Within r²SCAN, Y replacing Sr in SrAuSbSe$_3$ (#11) (substitution level 1/4) is found to have a lattice parameter along the a axis of 8.302 angstrom, a lattice parameter b of 4.042 angstrom, a unit-cell parameter c of 9.607 angstrom, a doped-site bond distance d$_{avg}$, averaged over the 9 nearest neighbours of 3.092 angstrom and a volumetric strain based on volume per atom of -3.060 %.

Within r²SCAN, Ti$_{17}$PbO$_{18}$ (#160) is found to have a lattice parameter along the a axis of 8.768 angstrom and a unit-cell parameter c of 17.08 angstrom.

Within r²SCAN, I replacing Te (next to 4 Hg) in Hg$_3$ZnSe$_2$Te$_2$ (#6) (substitution level 1/8) is found to have a lattice parameter along the a axis of 7.717 angstrom, a lattice parameter b of 4.406 angstrom, a unit-cell parameter c of 7.738 angstrom, a doped-site bond distance d$_{avg}$, averaged over the 4 nearest neighbours of 3.074 angstrom and a volumetric strain based on volume per atom of 1.010 %.

Within r²SCAN, Ca substituting for Mg (site 1 of 2) in MgBiO3 (R3) (1 in 8) is found to have a lattice parameter along the a axis of 5.589 angstrom, a unit-cell parameter c of 14.19 angstrom, a doped-site bond distance d$_{avg}$, averaged over the 6 nearest neighbours of 2.359 angstrom and a volumetric strain based on volume per atom of 1.516 %.